Relaxed structures from a DFT study of CF3CCHC(CF3)O adsorbed on Al/Cu-terminated θ-CuAl2(101)

They can include metastable forms and reference structures, such as a clean host or a free molecule. Learned potentials proposed many of the starting structures, and made any amorphous part.

A slab (Al64C5Cu32F6HO), relaxed in rev-vdW-DF2 with the first 40 atoms held:
109
Lattice="14.366 0 0 -5.9777 13.0633 0 0 0 25" pbc="T T F"
Al 4.841 0.175 6
Al 9.481 1.808 6
Al -0.245 3.441 6
Al 4.395 5.074 6
Al 9.035 6.707 6
Al -0.691 8.339 6
Al 3.949 9.972 6
Al 8.589 11.605 6
Cu 0.677 1.055 6.348
Cu 5.317 2.688 6.348
Cu 9.958 4.321 6.348
Cu 0.232 5.954 6.348
Cu 4.872 7.587 6.348
Cu 9.512 9.22 6.348
Cu -0.214 10.852 6.348
Cu 4.426 12.485 6.348
Al 12.49 0.901 6.696
Al 2.764 2.534 6.696
Al 7.404 4.167 6.696
Al -2.322 5.8 6.696
Al 2.318 7.433 6.696
Al 6.958 9.066 6.696
Al -2.768 10.699 6.696
Al 1.872 12.332 6.696
Al 7.045 1.556 7.896
Al 11.685 3.189 7.896
Al 1.959 4.822 7.896
Al 6.599 6.455 7.896
Al -3.127 8.088 7.896
Al 1.513 9.721 7.896
Al 6.153 11.353 7.896
Al -3.573 12.986 7.896
Cu 4.492 1.402 8.244
Cu 9.132 3.035 8.244
Cu -0.594 4.668 8.244
Cu 4.046 6.301 8.244
Cu 8.686 7.934 8.244
Cu -1.04 9.567 8.244
Cu 3.6 11.2 8.244
Cu 8.24 12.833 8.244
Al 10.037 0.65 8.583
Al 0.308 2.287 8.592
Al 4.931 3.907 8.595
Al 9.576 5.542 8.582
Al -0.106 7.184 8.6
Al 4.477 8.815 8.587
Al 9.131 10.433 8.597
Al -0.555 12.079 8.613
Al -2.335 5.744 9.698
Al 6.925 9.007 9.742
Al -2.803 10.663 9.712
Al 12.473 0.854 9.755
Al 2.74 2.484 9.77
Al 7.378 4.112 9.761
Al 1.885 12.292 9.782
Al 2.295 7.401 9.875
Cu 3.632 0.096 10.141
Cu 8.272 1.728 10.147
Cu 7.823 6.622 10.136
Cu 7.397 11.525 10.143
Cu -1.448 3.368 10.155
Cu 3.151 5.006 10.157
Cu -1.863 8.255 10.188
Cu 2.746 9.924 10.223
Al 0.232 9.69 10.44
Al 5.718 1.544 10.498
Al 10.363 3.139 10.509
Al 5.272 6.402 10.512
Al 9.92 8.092 10.525
Al 4.848 11.332 10.519
Al -4.879 12.928 10.524
Al 0.567 4.882 10.554
Al 0.239 2.203 11.635
Al 4.525 8.752 11.574
Al 9.954 0.572 11.681
Al 4.849 3.85 11.669
Al 9.463 5.435 11.652
Al 9.153 10.364 11.695
Al -0.694 12.058 11.682
Cu -2.823 6.782 11.901
Al -0.248 7.291 11.941
Cu 7.417 0.369 12.026
Cu 12.071 1.97 12.03
Cu 2.317 3.604 12.034
Cu 6.961 5.24 12.032
Cu 6.622 10.138 12.017
Cu -3.168 11.768 12.047
Cu 2.042 8.503 12.196
Al 7.006 7.746 12.347
Al -2.199 9.559 12.301
Al 6.546 12.657 12.33
Al 2.765 1.213 12.358
Al 7.402 2.859 12.364
Al 12.042 4.46 12.361
Al 2.232 6.073 12.413
Al 1.698 11.041 12.428
O -0.982 8.536 13.308
C 1.826 9.69 13.908
F 4.041 10.581 13.928
C -0.483 8.833 14.573
C 3.085 9.912 14.681
C 0.752 9.325 14.814
F 3.704 8.766 15.111
F -2.68 9.088 15.404
F -1.74 7.136 15.649
C -1.468 8.476 15.636
F 2.924 10.675 15.804
H 0.962 9.443 15.883
F -1.07 8.823 16.873

A slab (Al64C5Cu32F6HO), relaxed in rev-vdW-DF2 with the first 40 atoms held:
109
Lattice="14.366 0 0 -5.9777 13.0633 0 0 0 25" pbc="T T F"
Al 4.841 0.175 6
Al 9.481 1.808 6
Al -0.245 3.441 6
Al 4.395 5.074 6
Al 9.035 6.707 6
Al -0.691 8.339 6
Al 3.949 9.972 6
Al 8.589 11.605 6
Cu 0.677 1.055 6.348
Cu 5.317 2.688 6.348
Cu 9.958 4.321 6.348
Cu 0.232 5.954 6.348
Cu 4.872 7.587 6.348
Cu 9.512 9.22 6.348
Cu -0.214 10.852 6.348
Cu 4.426 12.485 6.348
Al 12.49 0.901 6.696
Al 2.764 2.534 6.696
Al 7.404 4.167 6.696
Al -2.322 5.8 6.696
Al 2.318 7.433 6.696
Al 6.958 9.066 6.696
Al -2.768 10.699 6.696
Al 1.872 12.332 6.696
Al 7.045 1.556 7.896
Al 11.685 3.189 7.896
Al 1.959 4.822 7.896
Al 6.599 6.455 7.896
Al -3.127 8.088 7.896
Al 1.513 9.721 7.896
Al 6.153 11.353 7.896
Al -3.573 12.986 7.896
Cu 4.492 1.402 8.244
Cu 9.132 3.035 8.244
Cu -0.594 4.668 8.244
Cu 4.046 6.301 8.244
Cu 8.686 7.934 8.244
Cu -1.04 9.567 8.244
Cu 3.6 11.2 8.244
Cu 8.24 12.833 8.244
Al 10.034 0.649 8.584
Al 0.299 2.28 8.591
Al 4.952 3.907 8.59
Al 9.582 5.546 8.583
Al -0.126 7.176 8.607
Al 4.473 8.817 8.589
Al 9.138 10.429 8.613
Al -0.549 12.083 8.608
Al -2.345 5.743 9.727
Al 6.923 9.009 9.743
Al -2.785 10.666 9.739
Al 12.468 0.848 9.758
Al 2.742 2.495 9.754
Al 7.389 4.112 9.77
Al 2.299 7.391 9.835
Al 1.894 12.287 9.799
Cu 3.616 0.121 10.118
Cu 8.277 1.729 10.149
Cu -1.457 3.359 10.147
Cu 3.193 4.992 10.142
Cu 7.829 6.628 10.145
Cu 7.383 11.521 10.148
Cu -1.885 8.283 10.199
Cu 2.725 9.917 10.225
Al 5.729 1.549 10.492
Al 10.357 3.157 10.515
Al 0.654 4.752 10.488
Al 5.278 6.415 10.517
Al 9.923 8.089 10.542
Al 0.209 9.69 10.478
Al 4.826 11.321 10.532
Al -4.92 12.971 10.503
Al -0.171 7.053 11.589
Al 4.473 8.742 11.607
Al -0.723 12.074 11.629
Al 9.955 0.581 11.673
Al 0.227 2.218 11.67
Al 4.879 3.851 11.667
Al 9.517 5.481 11.652
Al 9.132 10.369 11.701
Cu 7.414 0.355 12.027
Cu 12.068 1.979 12.035
Cu 2.354 3.584 12.033
Cu 6.993 5.242 12.033
Cu -2.733 6.853 11.971
Cu 6.589 10.136 12.02
Cu -3.228 11.81 11.98
Cu 1.957 8.469 12.164
Al 6.992 7.752 12.349
Al 6.528 12.657 12.334
Al 2.757 1.206 12.354
Al 7.408 2.851 12.369
Al 12.047 4.478 12.354
Al 2.32 6.054 12.367
Al -2.378 9.552 12.383
Al 1.589 11.019 12.49
O -1.278 9.662 13.751
C 1.78 9.631 13.904
F 3.953 10.605 13.999
C -0.565 8.912 14.597
C 0.795 8.918 14.698
C 3.037 9.821 14.686
F -2.408 7.445 14.948
F 3.711 8.668 15.005
H 1.19 8.304 15.514
C -1.413 8.15 15.587
F 2.835 10.459 15.874
F -0.713 7.263 16.325
F -2.052 8.986 16.446

A slab (Al64C5Cu32F6HO), relaxed in rev-vdW-DF2 with the first 40 atoms held:
109
Lattice="14.366 0 0 -5.9777 13.0633 0 0 0 25" pbc="T T F"
Al 4.841 0.175 6
Al 9.481 1.808 6
Al -0.245 3.441 6
Al 4.395 5.074 6
Al 9.035 6.707 6
Al -0.691 8.339 6
Al 3.949 9.972 6
Al 8.589 11.605 6
Cu 0.677 1.055 6.348
Cu 5.317 2.688 6.348
Cu 9.958 4.321 6.348
Cu 0.232 5.954 6.348
Cu 4.872 7.587 6.348
Cu 9.512 9.22 6.348
Cu -0.214 10.852 6.348
Cu 4.426 12.485 6.348
Al 12.49 0.901 6.696
Al 2.764 2.534 6.696
Al 7.404 4.167 6.696
Al -2.322 5.8 6.696
Al 2.318 7.433 6.696
Al 6.958 9.066 6.696
Al -2.768 10.699 6.696
Al 1.872 12.332 6.696
Al 7.045 1.556 7.896
Al 11.685 3.189 7.896
Al 1.959 4.822 7.896
Al 6.599 6.455 7.896
Al -3.127 8.088 7.896
Al 1.513 9.721 7.896
Al 6.153 11.353 7.896
Al -3.573 12.986 7.896
Cu 4.492 1.402 8.244
Cu 9.132 3.035 8.244
Cu -0.594 4.668 8.244
Cu 4.046 6.301 8.244
Cu 8.686 7.934 8.244
Cu -1.04 9.567 8.244
Cu 3.6 11.2 8.244
Cu 8.24 12.833 8.244
Al 10.003 0.626 8.589
Al 0.313 2.296 8.579
Al 4.92 3.913 8.582
Al 9.57 5.547 8.606
Al -0.123 7.179 8.583
Al 4.51 8.812 8.6
Al 9.128 10.438 8.601
Al -0.57 12.081 8.589
Al 12.45 0.908 9.687
Al 7.365 4.065 9.694
Al -2.342 5.777 9.741
Al 2.751 2.507 9.781
Al 2.3 7.393 9.799
Al 6.905 9.053 9.798
Al -2.791 10.662 9.756
Al 1.872 12.229 9.78
Cu 3.61 0.097 10.143
Cu 8.268 1.702 10.139
Cu -1.462 3.393 10.138
Cu 7.752 6.632 10.134
Cu -1.913 8.269 10.133
Cu 3.234 5.067 10.223
Cu 2.802 9.853 10.221
Cu 7.385 11.539 10.169
Al 9.97 8.08 10.419
Al 5.73 1.472 10.489
Al 10.329 3.2 10.505
Al 0.648 4.783 10.479
Al 0.159 9.684 10.465
Al 4.853 11.34 10.48
Al -4.904 12.995 10.502
Al 5.285 6.534 10.804
Al 10.017 0.6 11.605
Al 4.911 3.799 11.571
Al -0.312 7.055 11.64
Al 0.209 2.238 11.688
Al 9.556 5.519 11.651
Al 9.117 10.393 11.689
Al -0.725 12.009 11.662
Cu 7.105 5.071 11.917
Cu 7.441 0.278 12.006
Cu 12.027 2.084 12.016
Cu 2.336 3.61 12.037
Cu -2.774 6.929 12.047
Cu -3.21 11.789 12.039
Cu 1.675 8.48 12.058
Al 7.867 7.909 12.2
Cu 6.629 10.402 12.178
Al 6.87 12.914 12.246
Al 12.101 4.56 12.338
Al 3.961 9.174 12.346
Al 2.751 1.223 12.377
Al 7.399 2.726 12.369
Al 2.148 6.094 12.409
O 5.065 7.639 12.414
Al -2.652 9.425 12.363
Al 1.649 10.952 12.388
C 6.172 7.768 13.365
C 5.162 10.042 13.663
C 6.224 9.168 13.903
F 5.839 5.525 14.201
F 4.132 12.12 14.269
C 5.942 6.838 14.547
H 6.941 9.333 14.717
C 4.927 11.095 14.696
F 4.801 7.136 15.223
F 6.066 11.673 15.188
F 6.974 6.938 15.423
F 4.288 10.546 15.768
